Formula & Space group & Method & Calculated E$_{gap}$ [eV] \\
\hline
La$_{6}$Zn$_{4}$CdSi & Cmmm, orthorhombic & GGA-PBEsol & 0.0 \\